DFT results

Q: What does PBEsol give for Si: the Si(001) surface with 2 Sn and 1 H added, structure 4588c7?
A: The energy difference ΔE with respect to the starting configuration is -0.40 eV.

Task: estimate the PBEsol result for HfO2: monoclinic HfO2 with 1 Cu, 1 F and 1 H added, and 1 O removed, in charge state +1, structure f0d6e6.
Answer: energy difference ΔE with respect to the starting configuration -1.66 eV